Simulation summary

Crystal & Symmetry & System & Theory & Result \\
\hline
SnMnAu$_{2}$ & P4/mmm, tetragonal & Mössbauer hyperfine parameters of 119Sn & DFT-r2SCAN & Sn Mössbauer shift δ (w.r.t. CaSnO$_{3}$ or SnO$_{2}$) 2.52 mm/s; nuclear quadrupole splitting of Sn 1.04 mm/s; main component V$_{zz}$ of the EFG tensor at Sn -12.6 ×10²¹ V/m²; Sn-site field-gradient asymmetry parameter 0.00 \\
Ba2MnCrO6 & C2/m & - & r2SCAN+U & single-crystal elastic constant C44 6.1 GPa; single-crystal elastic constant C55 7.9 GPa; single-crystal elastic constant C66 46.9 GPa; single-crystal elastic constant C15 5.7 GPa; single-crystal elastic constant C25 5.1 GPa; single-crystal elastic constant C35 6.7 GPa \\
Sn$_{2}$InGeTe$_{4}$ & P2/m, monoclinic & - & r2SCAN+rVV10 & magnitude of the Ge quadrupole coupling constant 1.37 MHz; highest zero-field quadrupole resonance frequency of the Ge nuclei 0.217 MHz \\
InPdCu$_{2}$ & F-43m, cubic & - & DFT-r2SCAN & closest Cu–Cu contact distance 2.67 Å; distance between the nearest copper and indium atoms 2.67 Å; distance between the nearest copper and palladium atoms 2.67 Å \\
MnSbSe2Br & Pnma & - & r2SCAN+rVV10 & occupied Se 4p band center relative to the valence band maximum -2.84 eV; Br 4p orbital occupancy per atom 5.6; occupied Br 4p band center relative to the valence band maximum -2.92 eV \\
ZrAgSi$_{2}$O$_{7}$ & C2, monoclinic & - & DFT-r2SCAN & largest local spin moment inside an integration sphere 0.47 μ_B \\
RuYCa$_{2}$O$_{6}$ & P2$_{1}$/c, monoclinic & - & DFT-r2SCAN & total magnetic moment per atom 0.0 μB per atom \\
ErHo$_{2}$Li$_{3}$Se$_{6}$ & C2/m, monoclinic & - & DFT-r2SCAN & out-of-plane hole effective mass (⊥ ab) 0.36 m_e; m$_{h}$* along a 1.8 m_e; effective hole mass parallel to b 1.8 m_e \\